HSE06 on r²SCAN geometries run on amorphous InGaZnO4, O atom (bonded to 2 In and 2 Ga; 2.97 Å from the defect) at an O vacancy holding one H (charge -1; as H on metal; the missing O was bonded to 1 In, 1 Ga and 1 Zn; nearest metals Ga at 1.8 Å, Zn at 2.1 Å, In at 2.6 Å, Zn at 2.7 Å and Zn at 3.3 Å) (remark: such values missed their lab check; a learned potential made the glass; it may ionize in a larger cell; metals trap two of the electrons, and in HSE06 such forms are almost never as stable as charge +1; includes a lasting rearrangement of the glass) finished: quadrupole coupling C_Q of ¹⁷O = 3.03 MHz